First-principles data

Ge4 Ni1 Y2 (space group Amm2, no. 38)
functional: DFT-r2SCAN
stiffness coefficient c11: 175 GPa
stiffness coefficient c12: 42.3 GPa
stiffness coefficient c13: 68.2 GPa
stiffness coefficient c22: 163 GPa
stiffness coefficient c23: 61.6 GPa
stiffness coefficient c33: 133 GPa